According to GGA-PBEsol, orthorhombic NbTa₂ZrN₄ (Cmmm) (at 3 GPa) has a density of states within about 0.2 eV of the Fermi level of 0.384 states/eV per atom.